With HSE06 ΔSCF, we obtain for a Ge atom (bonded to 4 O at 1.73 to 1.75 Å; 1.2 Å into the amorphous GeO2 from the interface) in a stack of GeO2 on Ge(110) (remark: atoms' shifts narrowly missed their lab check; one small model of the interface; includes this model's interface dipole) a Ge 2p core-level shift with respect to the mean binding energy in the germanium interior of 1.81 eV.
With ωB97M-V//ωB97X-D3(BJ), we obtain for electron-impact dissociative attachment of WSF2 gas forming WF2 and S⁻ (remark: not checked against measurements; unsure, as CCSD(T) disagrees; a ground state's spin is unsure) a reaction threshold energy from thermochemistry at 0 K of 2.97 eV.
With CCSD(T)//ωB97X-D3(BJ), we obtain for the gas-phase dissociative electron attachment e⁻ + InFCl2 → InFCl + Cl⁻ (remark: not checked against measurements) a reaction threshold energy from thermochemistry at 0 K of 0.13 eV.
Calculations on intermetallic Li3In2 (#166) (r2SCAN-relaxed structure) with PBEsol + Boltzmann transport with a constant mean free path (remark: the same calculation in r2SCAN missed its lab check) yield an ordinary RH (B ∥ a, B → 0, 295 K) of 2.54 ×10⁻¹⁰ m³/C, an ordinary Hall coefficient R0 in the low-field limit (T = 295 K, H ∥ c, negative for electrons) of 5.39 ×10⁻¹⁰ m³/C and an ordinary Hall effect (OHE) coefficient averaged over orientations at 295 K (weak field, negative for electrons) of 3.49 ×10⁻¹⁰ m³/C.
Calculations on gaseous CoCp(NH3)⁺ (quartet, cation of: ammine(cyclopentadienyl)cobalt) with B2GP-PLYP-D3(BJ)//ωB97X-D3(BJ) (remark: the doublet is spin-contaminated, so the true gap may differ much) yield an electronic spin-state splitting E_doublet − E_quartet of 0.65 eV.
Calculations on antisite zinc on the gallium sublattice (Zn_Ga) in InGaZnO4 (IGZO) (#10) (Ga and Zn ordered in rows, charge +1, spin 1, about Cs symmetry, nucleus: Ga with 5 O at 1.85 to 2.15 Å, 1.93 Å from the atom with the most spin, mean of 2 alike) with r²SCAN on HSE06 geometries (remark: a mean over unlike nuclei or directions; the sign means little, as η is near 1) yield a CQ(⁶⁹Ga) of 11.2 MHz.
Calculations on the oxygen vacancy (V_O) in wurtzite zinc oxide (spin-polarized, total moment 1 μB at charge state +1 and 0 μB at charge state 0) with DD-r²SCAN (remark: one charge is never the lowest (negative U); such values missed their lab check) yield a spectral width of the emission at T = 0 K (h⁺ capture, initial q = 0) of 0.40 eV.
With PBE0-D3(BJ)//ωB97X-D3(BJ), we obtain for the gas-phase ligand exchange Ir(C2H4)2Cp + AlH3 → IrH(C2H4)2 + AlH2Cp (remark: not checked against measurements; one step's saddle wasn't found in DFT) an enthalpy of the singlet transition state for step 1 of 2 relative to the separated reactants at 298 K of 24.7 kJ mol⁻¹.
Calculations on the gas-phase reaction PI3 + NH3 → PI2(NH2) + HI with PBE0-D3(BJ) yield an absolute wavenumber of the transition state's imaginary normal mode of 396 cm⁻¹, a N-H distance of the breaking bond at the TS of 1.263 Å, a P-I distance of the breaking bond at the TS of 3.884 Å, a length of the incipient I-H bond at the first-order saddle point of 1.912 Å and a length of the incipient P-N bond at the first-order saddle point of 1.780 Å.
With optB88-vdW//rev-vdW-DF2, we obtain for surface-bound MoOBr4 on (001)-oriented, Mo/N-terminated beta-phase Mo2N (remark: the same calculation in rev-vdW-DF2 missed its lab check on binding energies) a harmonic Gibbs free energy of adsorption at 10 Pa and 200 °C of -5.02 eV, a harmonic Gibbs free energy of adsorption at 10 Pa and 300 °C of -4.73 eV and a harmonic Gibbs free energy of adsorption at 10 Pa and 400 °C of -4.45 eV.
Calculations on F⁻ attack on a Zr(OH)3-OZr(OH)3 cluster representing ZrO2 with Zr–O bond rupture in aqueous medium (3 additional explicit waters, etchant concentration 1 mol/L, via initial coordination of the entering group to the metal) with ωB97M-V/SMD//B3LYP-D4 (remark: this method missed its lab check; the metal has fewer neighbors than in many solids, so may react far more easily than its film; the metal may hold too few waters; ωB97M-V's barriers on metals are below measured ones; forms with a further bridge, which can be much lower, were left out) yield a gas-phase electronic contribution to the activation free energy at 25 °C of 35.7 kJ mol⁻¹, an implicit-solvent correction to the activation free energy at 25 °C of 15.3 kJ mol⁻¹, a contribution of the zero-point energy change to the free energy of activation at 25 °C of -0.5 kJ mol⁻¹, a finite-temperature enthalpy correction to the Gibbs free energy barrier (without ZPVE) at 25 °C of -3.8 kJ mol⁻¹ and an entropic component of the activation free energy (−TΔS, 25 °C) of 7.1 kJ mol⁻¹.
With LDA, we obtain for rutile TiO2 with 3 Ga substituting for Ti and 1 Ga interstitial per 16 formula units (lowest-energy config. found, stress = 0, SG P1, ideal rutile axes, a ≤ b) (remark: the same calculation in PBEsol on the r2SCAN+rVV10 structure missed its lab check; the rutile cell can't hold a distortion that may lower it) an ε∞,aa of 6.04, an ion-clamped dielectric constant along b of 5.97 and an optical dielectric constant along the c axis of 7.21.
Calculations on N(CH3)2 adlayer on the Al/Ir-terminated IrAl(110) surface (cell cross-section 1.02 nm^2) with optB88-vdW//rev-vdW-DF2 (remark: not checked against measurements) yield a mean formation energy per adsorbate at 1.0 per nm², referenced to CH4(g), NH3(g) and H2(g) of 1.31 eV, a mean formation energy per adsorbate at 2.0 per nm², referenced to CH4(g), NH3(g) and H2(g) of 1.26 eV, a mean formation energy per adsorbate at 2.9 per nm², referenced to CH4(g), NH3(g) and H2(g) of 1.27 eV, a mean formation energy per adsorbate at 3.9 per nm², referenced to CH4(g), NH3(g) and H2(g) of 1.24 eV, a mean formation energy per adsorbate at 4.9 per nm², referenced to CH4(g), NH3(g) and H2(g) of 1.64 eV and a mean formation energy per adsorbate at 5.9 per nm², referenced to CH4(g), NH3(g) and H2(g) of 1.94 eV.
With r²SCAN + T-matrix and Boltzmann transport, we obtain for a bromine atom occupying a nitrogen lattice site (Br_N) in wurtzite aluminum nitride (#186) (charge state +2, free-carrier scattering neglected, defect concentration 1 × 10²⁰ cm⁻³, directionally averaged) (remark: this method missed its lab check on dopants that give free carriers; the defect's scattering is probably a little low) a relative reduction in κph (300 K) of 63 % and an excess thermal resistivity at 300 K of 5.0 m K/kW.
With r²SCAN+rVV10, we obtain for Pb adatom on free-standing 1H-MoS2 monolayer with a θ = 21.8° 5-7 tilt GB featuring S-S bonds (saddle-point geometry for through-sheet diffusion) (remark: the spin state depends on the k-mesh) a Hirshfeld magnetic moment of Pb of 0.00 Bohr magnetons and a total magnetization of 2 Bohr magnetons.
With HSE06-D3(BJ)//r²SCAN+rVV10, we obtain for the reaction [I]* + HfCp(NMe2)3 → NMe2* + [I]Hf(C5H5)(NMe2)2 (HfCp(NMe2)3 = (cyclopentadienyl)tris(dimethylamido)hafnium) at a full inhibitor layer of iodoethane (bound by EtI → C2H5* + I*; 1.7 per nm²) on amorphous HfO2 with 6.7×10¹⁴ OH/cm² (simulation cell cross-section 1.19 nm²) (remark: not checked against measurements; one patch of a glass that a learned potential made; other bonds change too) a reaction energy including product desorption, relative to the separated reactants of -0.76 eV.
With rev-vdW-DF2, we obtain for the band of the O-H stretch of weakly hydrogen-bonded OH bonded to Si (one mode per cell) at the reacting site after the step O-HfCl3* + N2H4 → O-HfCl2(NHNH2)* + HCl (earlier: HfCl4 binds at O-H and loses Cl as HCl) on low-cristobalite SiO2(101) (single-silanol coverage: 4.9 nm⁻²) (supercell cross-section 1.6 nm²) (remark: such values missed their lab check in r2SCAN+rVV10; the product may have lower forms) a vibrational frequency in the harmonic approximation of 3606 cm⁻¹.
Calculations on the 180° DW parallel to (10-10) in R3c LiTaO3 (X domain wall under a biaxial strain of +1% normal to the polar axis) with r2SCAN yield a δDW (2ξ of tanh profile) of 2.4 Å.
With ωB97M-V//ωB97X-D3(BJ), we obtain for the gas-phase dissociative electron attachment e⁻ + NEt2 → NEt⁻ + C2H5 (parent molecule: diethylaminyl radical) (remark: not checked against measurements) a reaction threshold energy from thermochemistry at 0 K of 2.92 eV.
With PBE0-D3(BJ)//ωB97X-D3(BJ), we obtain for gaseous Pd(OH) (name: hydroxopalladium) (remark: not checked against measurements) a vertical ionization potential of 8.93 eV, an IP_ad of 8.85 eV, a vertical electron affinity of 1.20 eV, an electron affinity (adiabatic) of 1.23 eV and a vertical photodetachment energy of the anion of 1.28 eV.
With harmonic transition-state theory on r²SCAN+rVV10//rev-vdW-DF2, we obtain for the reaction CF3C(O)CC(O)CF2O* → CF3C(O)CC(O)CFO* + F* on Cu(111) (remark: the same calculation in rev-vdW-DF2 missed its lab check on barriers) a log10 of the forward rate constant in s⁻¹ at 200 °C of 10.5, a log10 of the forward rate constant in s⁻¹ at 300 °C of 10.9, a log10 of the forward rate constant in s⁻¹ at 400 °C of 11.2 and a log10 kb (s⁻¹ per site, unit coverages) at 300 °C of 5.5.
With B3LYP-D4/C-PCM, we obtain for H2SO4-mediated Si–O bond scission in the SiO2 model cluster Si(OH)3-OSi(OH)3 in water (3 extra explicit H2O, [preassociated etchant] = 1 M, associative mechanism) (remark: this method missed its lab check) a Gibbs free energy rise ΔG (25 °C, between the two barrier-defining points of ωB97M-V) of 62.7 kJ mol⁻¹.
Calculations on the aqueous conversion of [Ca(C5H7O2)(H2O)5]⁺ (pentagonal bipyramidal, singlet, ligand bound by 2 carbonyl O) to [Ca(C5H7O2)(H2O)6]⁺ (dodecahedral, singlet, ligand bound by 2 carbonyl O) (balanced by liquid water; ligand, in any protonation state: acetylacetonate) with PBE0-D3(BJ)/SMD//B3LYP-D4 with no outer waters (remark: not checked against measurements) yield a standard Gibbs free energy change at 25 °C of 15.1 kJ mol⁻¹.
With HSE06 on r²SCAN geometries, we obtain for InP:C (F-43m, [C] = 1.2×10²¹ cm⁻³, 6.25% of the P sublattice) (periodic dopant array, charge state q = 0, cell fixed to the undoped r2SCAN+rVV10 lattice, no SOC) (remark: not checked against measurements) a scattering potential of the dopant for valence band holes (product of cell volume and r.m.s. matrix element, wave vector change 0.76 Å⁻¹, 0.25 eV from the band edge) of 10 eV Å³.
Calculations on isolated Li atom on a suspended pristine GaSe monolayer with HSE06+rVV10 on r²SCAN+rVV10 geometries (remark: not checked against measurements) yield a penetration barrier through the sheet from the landing site of 0.91 eV.
Calculations on one H2 molecule on free-standing monolayer h-BN with a single N vacancy (the relaxed defect's two sides differ, and one is called the upper) with RPBE-D3(0) on r²SCAN+rVV10 geometries (remark: r2SCAN+rVV10 missed its lab check on the few such cases measured; the molecule can also react with the sheet) yield an adsorption energy (in its physisorption well on the upper side, negative if bound) of -0.070 eV.
Calculations on an Al atom (in C2H6Al; bonded to 2 C, and to O and 2 Ru of the surface) of reacted AlMe3 (split into C2H6Al (on O and Ru) and CH3 (on Ru)) on Ru(0001)-(2×2) with 0.25 ML of O in hcp sites (adsorbed at an areal density of 0.99/nm²) with PBEsol ΔSCF on r²SCAN+rVV10 geometries (remark: its lab check passed, but had no case like this; its calibration, in a metal, may not carry over; other products may be lower) yield an Al 2p3/2 core-level binding energy (CLBE, Fermi-level reference, aligned to one measured peak) of 72.82 eV.
With r²SCAN+rVV10, we obtain for monoclinic (P21/c) HfO2 with Sm on 12.5% of the cation sites and compensating vacancies on 3.12% of the O sites (stress-free, one quasi-random Hf28Sm4O62 cell) (remark: not checked against measurements) a Hill-averaged bulk modulus of 187 GPa and a Hill-averaged shear modulus of 91 GPa.
Calculations on an isolated pair of neutral S and Ag atoms (lowest electronic state found, relative to the separate atoms) with scalar-relativistic CCSD(T) (remark: not checked against measurements) yield an interaction energy at a separation of 0.25 Å of 8060.4 eV, an interaction energy at a separation of 0.3 Å of 5360.3 eV, an interaction energy at a separation of 0.35 Å of 3719.0 eV, an interaction energy at a separation of 0.4 Å of 2598.7 eV, an interaction energy at a separation of 0.45 Å of 1863.3 eV and an interaction energy at a separation of 0.5 Å of 1372.9 eV.
Calculations on Si–O bond cleavage in the silicon oxynitride cluster model Si(NH2)2(OH)-OSiH3 by HF2⁻ in aqueous solution (3 additional explicit waters, etchant concentration 1 mol/L, associative mechanism, alternative to the lowest-energy path located) with ωB97M-V/C-PCM//B3LYP-D4 (remark: this method missed its lab check) yield a maximum Gibbs energy rise from the reactants or any minimum to a later transition state at 25 °C of 72.6 kJ mol⁻¹.
With r²SCAN+rVV10, we obtain for Ti-doped Rh(111) with 0.25 ML Ti substituted in the surface layer (remark: the slab's magnetism may be an artefact; the added element's arrangement is assumed) an electron work function of 5.04 eV.
With ωB97M-V//r²SCAN+rVV10, we obtain for PH3 adsorbate on a bare hexagonal La2O3(0001) slab (undissociated, 0.83 molecules/nm²) (remark: not checked against measurements) a ΔE_ads (negative means binding) of -0.40 eV.